A Cl atom (bonded to 2 Ir of the surface) of the adsorbed product of the step MoCl4* → MoCl3* + Cl* (earlier: MoCl5 dissociates at its bond to Cl) on bare Ir(111) (coverage 0.98 per nm²) was studied in r2SCAN on r2SCAN+rVV10 geometries (remark: the product may have lower forms), where its Bader atomic charge q(Cl) in the electronic ground state equals -0.37 e, its Bader charge on core-ionised Cl, counting the hole's positive charge equals 0.03 e and its change in adsorbate Bader electron population from the ground state to the core-hole state (overestimates electron transfer) equals 0.70. A surface Zr atom (bonded to 7 O, and to F of the adsorbate; 1.6 Å below the adsorbate-free surface's top heavy atom) beside intact adsorbed WF6 on OH-terminated m-ZrO2(-111) (4.5 bridging OH nm⁻²) (at a coverage of 0.75/nm²) was studied in HSE06 ΔSCF on r2SCAN+rVV10 geometries (remark: its lab check passed, but had no case like this; a bond of the surface opens; less sure for a transition metal in a compound), where its Zr 3d5/2 core-level shift with respect to the substrate line equals 0.50 eV. Within r2SCAN on r2SCAN+rVV10 geometries, a surface Mo atom (bonded to H and 10 Mo, and to Si of the adsorbate; 0.1 Å above the adsorbate-free surface's top heavy atom; one of 2 alike) beside reacted SiH3(NEt2) (split into C4H11NSi (on Mo) and 2 × H (on Mo)) on clean (110) surface of molybdenum (at a coverage of 0.89/nm²) (remark: other products may be lower) is found to have a Bader atomic charge q(Mo) in the electronic ground state of 0.19 e, a Bader charge on core-ionised Mo, counting the hole's positive charge of -0.31 e and an initial-state ΔBE(Mo 3d5/2) range across like atoms (max − min) of 0.09 eV. S on O's site next to a vacancy of Ga in β-Ga2O3 in C2/m (on the Ga site with 4 O neighbours at a mean 1.84 Å and the O site with 3 Ga neighbours at a mean 1.87 Å, net spin 1 μB at charge +2 and 0 μB at charge +1, in a metastable form at charge +1) was studied in HISS (remark: it has rearranged away from the named sites; one charge is never the lowest (negative U); the same atoms are lower as another defect), where its configuration coordinate displacement ΔQ for the +2/+1 transition equals 4.74 amu^½ Å and its maximum ionic displacement between the +2 and +1 charge states equals 0.38 angstrom. La on Hf's site next to Lu on Hf's site in monoclinic HfO2 in P21/c (charge -1, spin 1/2, about C1 symmetry, nucleus: O with 1 O at 2.13 Å, 3 Hf at 2.19 to 2.21 Å and 1 Lu at 2.47 Å, 2.13 Å from the atom with the most spin) was studied in DD-PBE0 on HSE06 geometries (remark: this charge is never the stable one), where its isotropic hyperfine interaction with the oxygen-17 nucleus equals -68.7 MHz, its anisotropic part b of the ¹⁷O hyperfine interaction (A∥ = a_iso + 2b) equals -64.5 MHz, its CQ(¹⁷O) equals -6.02 MHz and its local spin population from Voronoi analysis equals 0.393 electrons. the reaction Co(iPr-dad)2* → Co(CH3CH(CH3)NCHCNCH(CH3)CH3)(iPr-dad)* + H* on Co/Si-terminated CoSi(100) precovered with 10.2 H per nm² (1.56 nm² cell, iPr-dad: 1,4-diisopropyl-1,4-diazabutadiene) was studied in RPBE//rev-vdW-DF2 (remark: any barrier to entering the layer is left out), where its apparent activation energy relative to the gas-phase reactant equals 2.64 eV. A Si atom (bonded to 3 O at 1.61 to 1.63 Å and 1 Si at 2.42 Å; 1.4 Å from the defect's centre; 3.5 Å into the amorphous SiO2 from the interface) at an O vacancy (charge 0; 2.7 Å into the amorphous SiO2 from the interface) in a stack of amorphous SiO2/monolayer MoS2 stack was studied in r2SCAN ΔSCF on HSE06+D3(BJ) geometries (remark: atoms' shifts narrowly missed their lab check; one small model of the interface; the frozen core made Si's shifts 12% too large in test molecules), where its Si 2p BE shift vs. the same atom without the defect equals -0.59 eV. Within ωB97X-D3(BJ), gaseous AlMe2(iPr-amd) (name: (N,N'-diisopropylacetamidinato)dimethylaluminium) is found to have a zero-point energy of 8.654 eV. the Al(001)/BaTiO3(001)/SrRuO3(001) capacitor, listed top to bottom, with SrO-ended SrRuO3 and tetragonal P4mm BaTiO3, in short circuit (film of 17 cation planes, TiO2-terminated on both sides, cubic SrRuO3 perovskite and fcc aluminum adopting the film's in-plane lattice, abrupt single-domain model, polarized away from the top interface) was studied in r2SCAN+rVV10 (remark: the same calculation in HSE06 missed its lab check; an electrode reconstructed; sensitive to spin; carriers spilled into the film in r2SCAN+rVV10, so barriers and fields reflect a pinned band edge, not the interface), where its EC − EF at the interface that the polarisation points away from equals -0.29 eV, its n-type SBH (polarization into the interface) equals 0.11 eV, its φBp at the interface where P points from the electrode into the film equals 2.52 eV and its hole barrier height for polarization directed toward the interface equals 2.12 eV. Substitutional antimony complexed with substitutional aluminum in elemental silicon-I (minimum-energy configuration at every charge state) was studied in DD-r2SCAN, where its relaxation volume in charge state 0 equals 16.3 Å^3, its slope of the defect formation energy versus biaxial strain in the (001) plane (tensile positive) for charge state 0 equals -127 meV/%, its rate of change of the formation energy with uniaxial-stress tensile strain along [110], q = 0, lowest value over orientations equals -63 meV/% and its strain derivative of the defect formation energy for uniaxial stress along [110] (tensile strain positive), charge state 0, maximum over defect orientations equals -56 meV/%. A hydrogen interstitial defect complexed with a nitrogen dopant on an oxygen site in tetragonal tin(II) oxide (charge 0, C1 but nearly Cs symmetry, local vibrational mode: the highest of 4, mainly a stretch of N-H) was studied in DFT-r2SCAN, where its kinetic energy distribution (KED) fraction for the H atom in the defect equals 0.94, its kinetic energy distribution (KED) fraction for the N atom in the defect equals 0.07 and its angle between the c axis and the displacement of the defect H atom equals 30 °. Within r2SCAN + harmonic transition-state theory, an N vacancy near the interface of Al0.25Ga0.75N strained in-plane to the GaN(0001) lattice (4.2 Å into the GaN from interface 1, the Ga face, (0001), of GaN against Al0.25Ga0.75N, total charge +2, reaction: H in the N vacancy → the vacancy + H on a nearby anion) (remark: one path at one site in one model; only H's modes are counted; no tunnelling; not checked against measurements) is found to have a deuterium kinetic isotope effect (kH/kD) on the forward rate constant at 125 °C of 1.1 and a deuterium kinetic isotope effect (kH/kD) on the forward rate constant at 400 °C of 1.3. A Zn atom (neighbours O at 1.92, 1.95 and 1.98 Å; H at 1.77 Å; nearest metal In at 2.98 Å; 1.76 Å from the defect) at an O vacancy holding one H (charge -1; as H on metal; the missing O was bonded to 4 In; nearest metals In at 1.7 Å, In at 1.8 Å, In at 2.2 Å, In at 2.4 Å and Zn at 3.2 Å) in In-Ga-Zn oxide (amorphous, 5:1:3 metal atomic ratio) was studied in HSE06 ΔSCF on r2SCAN geometries (remark: not checked against measurements; a learned potential made the glass; it may ionize in a larger cell; metals trap two of the electrons, and in HSE06 such forms are almost never as stable as charge +1; without the cell's charged background, about 0.2 eV higher per unit of positive charge), where its Zn 2p BE shift vs. mean Zn BE of the defect-free film equals -0.21 eV. Within r2SCAN+rVV10, initially pristine α-Al2O3(1-102) with HBr adsorbed at 4.1 nm⁻² (1.22 nm² surface cell) (remark: from a provisional projection) is found to have an ICOHP(H-O), mean for added H bonded to 1 O of -8.42 eV and an ICOBI_avg (H–O) for added H with 1 H–O bonds of 0.68. Within ωB97X-D3(BJ), the reactant complex of the gas-phase ligand exchange Ni(dmap)2 + AlH3 → NiH(dmap) + AlH2(dmap) (singlet; dmap: 1-dimethylamino-2-propoxide) (remark: spin-contaminated) is found to have a Ni-O internuclear distance for the bond broken in going from reactants to products of 1.97 angstrom, a nickel-oxygen bond order from Mayer analysis for the bond that the reaction breaks of 0.87, an Al-H internuclear distance for the bond broken in going from reactants to products of 1.65 angstrom, an aluminum-hydrogen bond order from Mayer analysis for the bond that the reaction breaks of 0.78, a Ni–H distance (bond formed in the reaction) of 2.08 angstrom and a Ni-H Mayer bond order (bond formed by the reaction) of 0.21. Re on W's site next to a vacancy of Se in 2H-WSe2 in P63/mmc (2H polytype, at the measured lattice, charge +1, atom: W with 5 Se at 2.49 to 2.53 Å and 1 Re at 3.07 Å, 2.5 Å from the defect) was studied in PBEsol ΔSCF on r2SCAN geometries (remark: such values missed their lab check, which had only other elements; less sure, as charge may have moved towards the hole), where its W 4f core-electron binding energy shift (ΔCEBE) relative to the pristine lattice equals 0.45 eV. Within HSE06 on r2SCAN geometries, a Ga atom (bonded to 4 O; 3.33 Å from the defect) at an O vacancy holding two H (charge +2; as one H on metal and a hydroxyl; the missing O was bonded to 2 In and 1 Ga; nearest metals Ga at 1.9 Å, In at 2.3 Å, In at 2.4 Å, In at 3.4 Å and Ga at 3.5 Å) in amorphous InGaO_x (In/Ga = 1/2) (remark: such values missed their lab check; a learned potential made the glass; includes a lasting rearrangement of the glass) is found to have a NQCC C_Q for Ga-71 of 3.3 MHz. Si on C's site next to interstitial F in 4H-SiC in P63mc (on the hexagonal site of C, net spin 0 μB at charge +1 and 1 μB at charge 0, in a metastable form at charge +1) was studied in DD-r2SCAN (remark: one charge is never the lowest (negative U); one vibration describes it poorly; such values missed their lab check), where its Huang–Rhys factor on the q = +1 potential energy surface, starting from the q = 0 structure equals 51, its effective mode energy in charge state +1, one-dimensional +1/0 configuration coordinate equals 29 meV, its effective mode energy in charge state 0, one-dimensional +1/0 configuration coordinate equals 42 meV and its 0 K emission peak width (FWHM) for capture of a VBM hole by the 0 charge state equals 0.29 eV. Within PBEsol on HSE06 geometries, a vacant nitrogen site complexed with a beryllium dopant on a boron site in cubic boron nitride in F-43m, #216 (charge +1, spin 1/2, about C3v symmetry, nucleus: B with 4 N at 1.55 to 1.60 Å, 2.4 Å from the atom with the most spin, mean of 6 alike) is found to have an a_iso(¹¹B) of 4.76 MHz, an axial part b of the boron-11 hyperfine tensor (where A∥ = a + 2b) of 0.90 MHz, a CQ(¹¹B) of 0.60 MHz and a local spin population from Voronoi analysis of 0.007 electrons. Within PBEsol (partly with r2SCAN force constants) + T-matrix and Boltzmann transport, a cobalt dopant on a zinc site in rhombohedral IGZO in R3m, #160 (ordered structural model, uncharged defects at 1 × 10²⁶ m⁻³, 3 unpaired electrons per defect, orientation-averaged) (remark: the same calculation in r2SCAN missed its lab check; leaves out scattering by the defect's spin or reorientation; the real, disordered material conducts heat much less well; sensitive to a small gap between the defect's levels) is found to have a lattice thermal conductivity at 300 K with defect scattering from the mass difference only of 22.7 W/(m K) and a lattice thermal conductivity at 300 K with defect scattering from force-constant changes only of 22.5 W/(m K). Within DFT-HSE06, B on C's site next to Sn on C's site in C in Fd-3m (charge 0, spin 1/2, about C3v symmetry, nucleus: C with 4 C at 1.52 to 1.54 Å, 3.62 Å from the atom with the most spin, mean of 3 alike) is found to have an isotropic HFCC for ¹³C of 14.5 MHz, a ¹³C anisotropic hyperfine parameter b (A∥ = a + 2b) of 2.21 MHz, a local spin population from Voronoi analysis of 0.016 electrons, a s-orbital spin population in the atom's PAW sphere of 0.002 electrons and a p contribution to the site's PAW-sphere spin magnetisation of 0.010 electrons. the gas-phase ligand-exchange reaction TaHBr4 + SiH4 → TaH2Br3 + SiH3Br was studied in ωB97X-D3(BJ), where its first reactant's reacting Ta–Br bond length equals 2.41 angstrom, its Mayer bond order of the reacting Ta-Br bond in the first reactant equals 1.21, its first reactant's Hirshfeld charge on tantalum equals 0.47 e, its reacting Si-H bond distance in reactant 2 equals 1.48 angstrom, its Mayer's bond order for the reacting silicon-hydrogen bond in the second-listed reactant equals 0.96 and its Hirshfeld (stockholder) charge of silicon in the second reactant equals 0.29 e. Within PBEsol at r2SCAN's lattice, a fluorine dopant on an arsenic site in zinc-blende gallium monoarsenide (charge +2, C2v symmetry, atom: the defect's F, with 2 Ga as neighbours) is found to have an Einstein frequency along the stiffest axis (all other atoms fixed, 64-site supercell, single k-point) of 225 cm-1. Within r2SCAN+rVV10//rev-vdW-DF2, the surface step NH3* + I* → NH2* + HI* on the Ni/Si-terminated (010) surface of NiSi, indexed with axes b < a < c (remark: not checked against measurements) is found to have a reaction energy relative to isolated adsorbed species, without coadsorbate interactions of 1.46 eV. An oxygen dopant on a sulfur site in triclinic ordered GeSe0.25S0.75 in P-1, #2 (chemically ordered alloy, 2i site, 3 Ge neighbors, mean bond length 2.43 Å) was studied in r2SCAN+rVV10 with HSE06 band edges, where its ZPL (h⁺ capture at q = -2) equals 1.37 eV. Within HSE06 on r2SCAN+rVV10 geometries, monoclinic (P21/c) HfO2 with Ca on 3.12% of the cation sites, compensating vacancies on 1.56% of the O sites and uncompensated vacancies on 3.12% of the O sites (stress-free, one quasi-random Hf31CaO61 cell) (remark: not checked against measurements) is found to have a ΔE_HOMO relative to the polar Pca2_1 phase, aligned at the anions of 1.14 eV and a ΔE_CBM vs polar Pca21 phase (anion alignment) of -0.30 eV. Within r2SCAN+rVV10, an antipolar Pbca Hf0.5Zr0.5O2 (211) slab in vacuum (5 cation layers) (+1.5% equibiaxial strain, adsorbate-free, plane-by-plane Hf/Zr alternation, hkl relative to a 10.0 × 5.2 × 5.1 Å cell) (remark: the same calculation in HSE06 missed its lab check; it may have no barrier to the lower form; only metastable; the k-mesh can miss a band edge) is found to have an ionisation energy I from bulk Ev at the face with higher E_vac of 7.36 eV and an ionization energy from the bulk VBM at the surface with the lower vacuum level of 7.32 eV. Within DFT-r2SCAN, cleavage along the (110) plane of cubic gold in Fm-3m, #225 (cleaved between atomic layers spaced 1.46 Å apart) (remark: not checked against measurements) is found to have a relaxed W_sep (1×1 cell, total for the two surfaces) of 2.18 J m-2, a rigid decohesion energy (sum over both surfaces, no relaxation) of 2.31 J m-2, a theoretical cohesive strength for rigid-block separation of 13.8 GPa, a critical opening δc at peak cohesive stress of 0.6 angstrom and a rigid separation energy per cut bond of 0.29 eV. P on Sb's site in orthorhombic Sb2Se3 in Pnma (on the 4c site with 6 Se neighbours at a mean 2.95 Å, with the pure elements as reservoirs) was studied in DFT-HSE06 (remark: not checked against measurements), where its defect formation energy of the +2 charge state for EF at the valence band edge equals 0.13 eV. The etch step (*O)SiCl3 + Cl2(g) → *OCl + SiCl4(g) (Cl2 breaking the last Si-O back bond; once the site has reacted with 2 HCl) on amorphous SiO2 with 4.1 OH per nm² (at the Si that starts bonded to O at 1.61, Cl at 2.01, Cl at 2.03 and Cl at 2.04 Å, whose 1.61 Å bond breaks, 1.45 nm² cell) was studied in HSE06-D3(BJ)//r2SCAN+rVV10 with a ωB97M-V cluster correction (remark: not checked against measurements; one patch of a glass that a learned potential made; one site of one small amorphous model; the surface is metastable, as it has a lower form), where its energy of adsorption before reaction (negative = favourable) equals -0.24 eV, its energy of the separated products relative to the separated reactants equals 1.53 eV, its reaction energy from separated reactants to adsorbed products equals 1.10 eV and its E_des of the gaseous product equals 0.42 eV. the intermediate in the aqueous cleavage of the Si-O bond of Si(CH3)(OH)2-OSiH3 (a cluster model of a low-k organosilicate) by OH⁻ (4 further explicit waters, etchant at 1 mol/L, associative path; at this point: adduct) was studied in ωB97M-V/SMD//B3LYP-D4, where its Si–O(leaving group) Wiberg bond index equals 0.46, its partial charge on the central Si from IAO population analysis equals 1.76 e and its intrinsic atomic orbital (IAO) charge of the departing oxygen equals -1.02 e. Within r2SCAN+rVV10, the ligand transfer F* + AlH(CH3)2 → H* + AlF(CH3)2, which hands H to a top Zr atom (originally bonded to 6 F) on β-ZrF4 (-111) surface (1.80 nm² surface cell) (remark: this method missed its lab check on barriers; a higher saddle may lie on the way; a lower path may exist) is found to have an activation energy Ea, referenced to the adsorbed state of 0.60 eV, an energy of the transition state relative to the isolated reactants of -1.00 eV, a reverse reaction barrier with the products still adsorbed of 0.22 eV and an overall barrier height with desorption, max(Ej − Ei) for state j after state i of 2.15 eV.